Task: estimate the GGA-PBE result for rhombohedral YSc$_{2}$Al$_{2}$N$_{5}$ (space group R3m) (+0.75% equibiaxial strain in (10$\bar{1}$0)).
Answer: cell length c 38.67 Å, density 4.551 g cm⁻³, avg. NN distance r$_{NN}$ 2.190 Å, shortest center-to-vertex distance in the Sc coordination polyhedron 2.236 Å, longest Sc–X distance (X = first-shell neighbor) 2.257 Å and ε$_{⊥}$ (normal to the (10$\bar{1}$0) plane) -0.465 %